Calculated properties

* monoclinic C6H8CdN6O6 (P2_1/c): r2SCAN + spin-orbit coupling valence-band spin splitting 0.00 meV, linear spin-splitting coefficient for holes 0.00 eV Å, conduction-band spin splitting 0.00 meV, spin-splitting coefficient α_CB 0.00 eV Å
* Pd3Ag8 (C2/m): r²SCAN ε_2 at 3 eV excluding the intraband (Drude) term 7.8, ε_2 at 5 eV excluding the intraband (Drude) term 3.9
* orthorhombic Sr6CaSn3N2 (Cmmm): r²SCAN magnitude of the N quadrupole coupling constant 0.364 MHz, position of the highest-frequency peak in the nitrogen NQR spectrum 0.302 MHz
* cubic ZrMoCr4 (F-43m): r²SCAN Zr 4d contribution to N(E_F) in states per eV per Zr atom 0.54, Mo 4d contribution to N(E_F) in states per eV per Mo atom 0.81, Cr 3d contribution to N(E_F) in states per eV per Cr atom 0.86